Calculations on gaseous RhHCl (name: chlorohydridorhodium) with ωB97M-V without VV10//ωB97X-D3(BJ) yield a dipole moment of 4.45 D. Calculations on the reactant complex of the gas-phase reaction HfCpCl3 + cyclo[NHSiH2NHSiH2] → Hf(NHSiH2NHSiH2Cl)CpCl2 (singlet; second reactant: a molecular model of a silazane ring of two Si; surface modeled: silicon nitride) with PBE0-D3(BJ)//ωB97X-D3(BJ) (remark: not checked against measurements; a structure keeps a stray imaginary mode) yield an enthalpy at 298 K relative to the separated reactants of -60.2 kJ/mol.